Q: What does PBE0-D3(BJ)//ωB97X-D3(BJ) give for gaseous InBr3(C2H4) (name: tribromo(ethylene)indium) (remark: not checked against measurements; another form is lower in this method)?
A: The adiabatic EA with the anion optimized to a complex of weakly interacting fragments is 2.06 eV and the VDE (fragmented anion, loosely held together) is 3.36 eV.